First-principles data

When the V_Zr^× defect in hexagonal HfZrN2 [P-6m2] (36-atom cell, from the pure elements) is calculated with LDA (remark: doubtful: it includes the strain energy of another functional's geometry), the formation energy is 4.89 eV.

When the V_Zn^× defect (next to 4 Te) in monoclinic Hg3Zn2SeTe4 [Cm] (30-atom cell, from the pure elements) is calculated with PBE+D3(BJ) (remark: doubtful: it includes the strain energy of another functional's geometry), the formation energy is 1.61 eV.

We ran PET-OMat-S (machine-learned potential) on the V_B^× defect in tetragonal Al2BP3 [I-4m2] (30-atom cell, from the pure elements) and found that its formation energy is 2.23 eV.

We ran GGA-PBEsol on the V_Al^× defect (site 2 of 2) in monoclinic Cd3Al2SnO8 [Cm] (28-atom cell, from the pure elements) and found that its formation energy is 11.45 eV.

We ran r²SCAN on the Sn_i^× defect in trigonal Sn3S5Se [P3m1] (36-atom cell, from the pure elements) (remark: doubtful: it includes the strain energy of another functional's geometry) and found that its formation energy is 1.45 eV.

When the Ca_Ru^× defect in tetragonal CaRu2Ge2 [I4/mmm] (25-atom cell, from the pure elements) is calculated with GGA-PBE, the formation energy is 1.99 eV.

When the V_O^× defect (site 3 of 4) in orthorhombic SnGeSi2O8 [Imm2] (36-atom cell, from the pure elements) is calculated with GGA-PBE (remark: doubtful: it includes the strain energy of another functional's geometry), the formation energy is 4.47 eV.

When a neutral Cl vacancy in K3ClI2 [C2/m] (under +2.4% of biaxial strain in the (11-20) plane (on the ordered crystal's own axes), 24-atom cell, from the pure elements) is calculated with GGA-PBEsol, the formation energy is 4.35 eV.

When the V_Ti^× defect (site 1 of 2) in rhombohedral BaSrTi2O6 [R3m] (30-atom cell, from the pure elements) is calculated with GGA-PBEsol, the formation energy is 15.05 eV.

We ran LDA on the V_P^× defect in zinc blende AlP (32-atom cell, P-rich) (remark: doubtful: it includes the strain energy of another functional's geometry) and found that its formation energy is 4.72 eV.

When the S_Pt^× defect in orthorhombic SnPtS3Se [Ima2] (24-atom cell, from the pure elements) is calculated with GGA-PBEsol, the formation energy is 2.46 eV.

We ran GGA-PBEsol on the N_i^× defect in A15 Zr3Hg (32-atom cell, Hg-rich) and found that its formation energy is -1.83 eV.